r2SCAN+rVV10 gives interstitial Co in 1T-HfS2 [P-3m1] a cobalt Bader net charge at a total defect charge of +2 of 1.05 e, a cobalt Bader net charge at a total defect charge of +1 of 0.75 e and a cobalt Bader net charge at a total defect charge of -1 of 0.30 e.